{"compound": "ScCuSn", "space_group": "P63mc", "system": "element: Sn", "method": "r2SCAN, harmonic", "lowest zone-center optical phonon frequency from r2SCAN (imaginary modes shown as negative) [cm^-1]": 100, "highest q = 0 phonon frequency from the analytic part of the r2SCAN dynamical matrix [cm^-1]": 252, "minimum r2SCAN phonon frequency at cell-doubling zone-boundary points (negative if imaginary) [cm^-1]": 70, "largest-magnitude imaginary frequency in the r2SCAN phonon spectrum (shown as negative, 0 if none) [cm^-1]": 0, "highest r2SCAN phonon frequency [cm^-1]": 252, "avg. phonon freq. (DFT, r2SCAN) [cm^-1]": 160}
{"compound": "YSbTe4", "space_group": "P4mm", "method": "r2SCAN+D4, harmonic", "lowest zone-center optical phonon frequency from r2SCAN (imaginary modes shown as negative) [cm^-1]": 35, "highest q = 0 phonon frequency from the analytic part of the r2SCAN dynamical matrix [cm^-1]": 180, "minimum r2SCAN phonon frequency at cell-doubling zone-boundary points (negative if imaginary) [cm^-1]": -43, "largest imaginary phonon frequency from dispersion-corrected r2SCAN (given as negative, 0 if none) [cm^-1]": -43, "highest r2SCAN phonon frequency [cm^-1]": 182}
{"compound": "LaRe4Ge2", "space_group": "I41/amd", "system": "element: Ge", "method": "r2SCAN, harmonic", "lowest zone-center optical phonon frequency from r2SCAN (imaginary modes shown as negative) [cm^-1]": 49, "highest q = 0 phonon frequency from the analytic part of the r2SCAN dynamical matrix [cm^-1]": 249, "minimum r2SCAN phonon frequency at cell-doubling zone-boundary points (negative if imaginary) [cm^-1]": 32, "largest-magnitude imaginary frequency in the r2SCAN phonon spectrum (shown as negative, 0 if none) [cm^-1]": 0, "highest r2SCAN phonon frequency [cm^-1]": 265, "avg. phonon freq. (DFT, r2SCAN) [cm^-1]": 160}
{"compound": "Pa3Co3Sb4", "space_group": "I-43d", "system": "element: Sb", "method": "r2SCAN, harmonic", "lowest zone-center optical phonon frequency from r2SCAN (imaginary modes shown as negative) [cm^-1]": 74, "highest q = 0 phonon frequency from the analytic part of the r2SCAN dynamical matrix [cm^-1]": 235, "minimum r2SCAN phonon frequency at cell-doubling zone-boundary points (negative if imaginary) [cm^-1]": 52, "largest-magnitude imaginary frequency in the r2SCAN phonon spectrum (shown as negative, 0 if none) [cm^-1]": 0, "highest r2SCAN phonon frequency [cm^-1]": 238, "avg. phonon freq. (DFT, r2SCAN) [cm^-1]": 140}